Simulation summary

Mg2LaYSc2Pt4 (C222) by HSE06 -> computed VBM–CBM gap 0.0 eV
ScNaF$_{4}$ (P4/mmm) by SevenNet-0 (machine-learned potential) -> incompressibility 78 GPa
Ca8SnGeP2 (I4/mmm), at 3 GPa by HSEsol -> frequency of the lowest Γ-point optical mode (negative values denote imaginary frequencies) 78.64 cm^-1
MgH$_{2}$CdO$_{2}$Cl$_{2}$ (P3m1) by HSE06 -> lattice parameter a 3.529 Å, c lattice constant 10.68 Å, crystal density 3.484 g/cc, average nearest-neighbor distance 1.690 Å